Zr3NiIr2Al3 in P-62m by r2SCAN -> mean interband ε2 from 800 to 2500 nm 32
YbBe13 in Fm-3c by r2SCAN -> elastic constant (C11) 308 GPa, elastic constant (C12) 5.7 GPa, elastic constant (C44) 116 GPa